At the r²SCAN+rVV10 level, the reaction MeOH → OMe* + H* (dissociative adsorption) on adsorbate-free monoclinic WO3(001) (surface supercell of 1.08 nm²) (remark: the saddle may be that of another motion) shows a zero-point correction to the activation barrier (from the adsorbed state) of -0.07 eV and a zero-point correction to the transition-state energy (relative to the separated reactants) of 0.03 eV.

At the rev-vdW-DF2//r²SCAN+rVV10 level, the reaction Zr* + 4 F* + Ga(NMe2)3(g) → Zr vacancy + ZrF3(NMe2)(g) + GaF(NMe2)2(g) at a top Zr atom (originally bonded to 6 F; already out on the surface, 6.4 Å from its lattice site) on fluorine-terminated m-ZrO2(-111) with a F surface density of 18.0 nm⁻² (1.33 nm² cell of a rebuilt version of the surface) (remark: r2SCAN+rVV10 missed its lab check on which materials etch; the surface has many rebuilt forms, and lower ones may exist; the surface is metastable, as it has a lower form) shows an overall reaction energy per atom removed of 2.40 eV.